Computed values

r2SCAN+rVV10 predicts that the reaction Al-O + H2 → Al-H + H-O of one molecule with one Al-O bond in glassy Al$_2$O$_3$ (min. found across such bonds) (remark: barely checked against measurements; a learned potential made the glass; probably about 0.2 eV too low, to judge by coupled cluster on molecules; the search is unsure in glasses with a metal; includes a lasting rearrangement of the glass) has an energy of the transition state with respect to the separated reactants (free molecule and glass) of 0.54 eV.
RPBE//rev-vdW-DF2 predicts that the reaction 10/3 RuAl(s) + [RuF5]2(g) → 10/3 AlF3(s) + 16/3 Ru(s) (remark: this method missed its lab check, putting depositions too far uphill) has a ΔE$_{elec}$ of reaction of -20.86 eV, a ΔG$_{rxn}$ (200 °C, each gas at 1 bar) of -19.27 eV, a ΔG$_{rxn}$ (300 °C, each gas at 1 bar) of -18.97 eV and a ΔG$_{rxn}$ (400 °C, each gas at 1 bar) of -18.65 eV.
one-shot HSE06 on r2SCAN+rVV10 orbitals and geometries gives an m-HfO$_2$ (011) slab in vacuum (P21/c, 3 cation layers) (no adsorbates) (remark: this method missed its lab check; the k-mesh can miss a band edge) an ionisation energy from the bulk band edge (face with the higher vacuum level) of 7.94 eV and an IE from the bulk valence band edge (lower-E$_{vac}$ face) of 7.29 eV.
HSE06 on r2SCAN geometries gives a Ga atom (bonded to 4 O; 3.35 Å from the defect) at interstitial H (charge +1; as a hydroxyl; nearest metals Zn at 2.5 Å, Zn at 2.5 Å, Zn at 2.7 Å, Zn at 2.9 Å and Zn at 3.2 Å) in amorphous Ga-Zn oxide (Ga:Zn = 1:2) (remark: such values missed their lab check; a learned potential made the glass; includes a lasting rearrangement of the glass) a nuclear quadrupole coupling constant C_Q of ⁷¹Ga of -5.5 MHz.
r2SCAN + T-matrix and Boltzmann transport predicts that oxygen-site chlorine in beta-Ga$_2$O$_3$ (#12) (threefold-coordinated O site with two octahedral Ga neighbors, +1 charge state, free-carrier scattering neglected, defect concentration 1 × 10²⁰ cm⁻³) (remark: this method missed its lab check on dopants that give free carriers; the defect's scattering is probably a little low; the longest shear waves are probably too slow) has a mean defect scattering rate of 1 THz phonons of 0.15 ns⁻¹.
LAK on r2SCAN geometries gives an O atom (bonded to 3 In and 1 Zn at 1.98 to 2.22 Å) in a-InGaZnO (In:Ga:Zn = 10:1:1) (quenched sample no. 3, free of defects) (remark: such values missed their lab check; a learned potential made the glass; the sign means little, as η is near 1) a C_Q(¹⁷O) of 1.09 MHz.
transition-state theory on r2SCAN+rVV10 predicts that the reaction WF6 → WF5* + F* (opening one of the surface's Si-N bonds) on a-Si$_3$N$_4$ surface bearing 4.3 NH$_2$ groups and 4.3 NH groups per nm² (supercell area 1.16 nm², p$_{gas}$ = 10 Pa) (remark: this method missed its lab check on sticking probabilities; a higher saddle may lie on the way; an unconfirmed saddle; its edge-sharing tetrahedra may be unusually reactive; one patch of a glass that a learned potential made; the slab has a lower form; with estimated vibrations) has a log10 of the reverse rate constant in s⁻¹ at 250 °C of 2.5.
optB86b-vdW on r2SCAN geometries gives Ni solute in WN (#221) (element-rich limits at μ$_i$ = μ$_i$(pure element) or where a vacancy formation energy reaches zero, other compounds neglected) (remark: not checked against measurements; this route is in doubt) an equilibrium activation energy for diffusion by the interstitial mechanism, relative to its most stable site (W-rich limit) of 5.34 eV and an equilibrium activation energy for diffusion by the interstitial mechanism, relative to its most stable site (N-rich limit) of 5.59 eV.
r2SCAN+SOC gives B19 MoIr (Pmma) (r2SCAN structure, axes b < a < c) a product of bulk resistivity and electron mean free path for current along a, with constant mean free path of 7.53 ×10⁻¹⁶ Ω m², a (ρ₀λ)_b, constant mean free path of 6.29 ×10⁻¹⁶ Ω m², a ρλ along the c axis at constant λ of 8.58 ×10⁻¹⁶ Ω m² and a ρλ (constant λ, from direction-averaged σ) of 7.35 ×10⁻¹⁶ Ω m².
LAK on r2SCAN geometries gives an O atom (neighbours Zn at 2.01 Å (which has 4 O), Zn at 2.03 Å (4 O), Zn at 2.06 Å (5 O), In at 2.24 Å (4 O), Zn at 2.29 Å (5 O); 3.38 Å from the defect) at an O vacancy (charge +1; the missing O was bonded to 2 In and 2 Zn; nearest metals In at 1.8 Å, Zn at 2.3 Å, In at 2.6 Å, Zn at 3.2 Å and Zn at 3.3 Å) in amorphous indium-zinc oxide (1:3 In:Zn) (remark: not checked against measurements; a learned potential made the glass; it may ionize in a larger cell; this form is never the stable one in HSE06) an isotropic hyperfine interaction constant of the ¹⁷O nucleus of -38.7 MHz, a smallest-magnitude ¹⁷O A-tensor principal component of -31.6 MHz, a ¹⁷O hyperfine principal value (intermediate in magnitude) of -31.8 MHz and a principal value of A(¹⁷O) with the largest magnitude of -52.7 MHz.
PBEsol gives the tungsten interstitial in Ge-I (lowest-energy structure on the migration pathway) (remark: a rival form or path lies close; the same calculation in r2SCAN missed its lab check) an Ω$_{rel}$ at q = 0 of 11.0 Å³.
r2SCAN + defect scattering theory gives Pb on W's site in W (Im-3m) (remark: spin-orbit coupling would change it) a residual resistivity per atomic percent in the dilute limit of 10.5 μΩ cm per at.%.
harmonic transition-state theory on rev-vdW-DF2 gives the reaction CH3CH2CH2C* → CH3CH2CHC* + H* on Si-terminated ZrSi2(021) (axes c < a < b) (remark: this method missed its lab check on barriers) a log10 of the forward rate constant in s⁻¹ at 200 °C of 5.9, a log10 of the forward rate constant in s⁻¹ at 300 °C of 7.1, a log10 of the forward rate constant in s⁻¹ at 400 °C of 7.9 and a log10 of the reverse rate coefficient in s⁻¹ per surface site at 300 °C, for unit coverages of the reacting species of 6.9.
ωB97M-V//r2SCAN+rVV10 predicts that the reaction Hf* + 4 F* + PMe3(g) → Hf vacancy + HfF4(PMe3)(g) at a top Hf atom (originally bonded to 6 F) on HfF$_4$ in the amorphous phase (lateral cell area of 1.39 nm²) (remark: not checked against measurements; one site of one small amorphous model) has an overall reaction energy, normalized per atom removed of 2.12 eV.
PBEsol at r2SCAN's lattice predicts that a carbon-on-silicon antisite defect in 3C-SiC (#216) (3C polytype, charge 0, Td symmetry, local vibrational mode: the 2nd highest of 2, 3-fold degenerate, in a phonon gap) (remark: its lab check passed, but had no case like this) has a harmonic wavenumber ν̃ of 709 cm^-1.
RPBE gives Al substituting for Ni at the Σ5 (310)[001] symmetric tilt grain boundary in fluorite NiSi2 (one solute atom per 0.92 nm²) (remark: not checked against measurements) an E$_{seg}$,min (from a substitutional site in bulk NiSi$_2$, negative if bound) of -1.77 eV.